Calculated properties

Q: What does transition-state theory on r2SCAN+rVV10 give for the reaction [C11H19O2]* + Ru(EtCp)2 → EtCp* + [C11H19O2]Ru(EtCp) (Ru(EtCp)2 = bis(ethylcyclopentadienyl)ruthenium) at a full inhibitor layer of 2,2,6,6-tetramethyl-3,5-heptanedione (enol) (bound by Hthd + OH* → C11H19O2* + H2O; 1.4 per nm²) on amorphous SiO2 film surface with an areal OH density of 4.1/nm² (lateral cell area 1.45 nm², under 10 Pa of gas) (remark: not checked against measurements; a structure isn't fully relaxed; from a constrained structure, not a true saddle; one patch of a glass that a learned potential made; the final products' energy is unknown; the reference layer relaxed to a lower form; the slab has a lower form; with estimated vibrations)?
A: The log10 of the net rate per site in s⁻¹, ignoring competing reactions (150 °C) is -92.6, the log10 of the net rate per site in s⁻¹, ignoring competing reactions (250 °C) is -75.5 and the log10 of the net rate per site in s⁻¹, ignoring competing reactions (350 °C) is -63.9.

Task: estimate the HSE06 on r2SCAN geometries result for an In atom (bonded to 5 O at 2.06 to 2.41 Å) in amorphous In-Ga-Zn oxide (In:Ga:Zn = 4:2:3) (defect-free, quenched sample 6) (remark: such values missed their lab check, which had only other elements; a learned potential made the glass).
Answer: quadrupole coupling C_Q of ¹¹⁵In 166 MHz

Task: estimate the HSE06 on r2SCAN geometries result for a Zn atom (bonded to 4 O; 2.68 Å from the defect) at interstitial H (charge -1; as a hydroxyl; nearest metals Ga at 2.3 Å, Ga at 2.4 Å, Zn at 2.6 Å, Zn at 2.6 Å and Zn at 2.6 Å) in amorphous In-Ga-Zn oxide (In:Ga:Zn = 2:1:1) (remark: such values missed their lab check; a learned potential made the glass; it may ionize in a larger cell; metals trap two of the electrons, and in HSE06 such forms are almost never as stable as charge +1).
Answer: quadrupole coupling C_Q of ⁶⁷Zn 19.6 MHz

Task: estimate the RPBE ΔSCF on r2SCAN+rVV10 geometries result for an O atom (in Cl3OW; bonded to W, and to Ir of the surface) of reacted WOCl4 (split into Cl3OW (on Ir) and Cl (on Ir)) on pristine Ir(111) (surface concentration Γ = 0.98 nm⁻²) (remark: not checked against measurements; other products may be lower).
Answer: core-level O 1s binding-energy shift (relative to O bonded to W in gaseous WOCl4, after adding the adsorbate-free surface's work function) -2.98 eV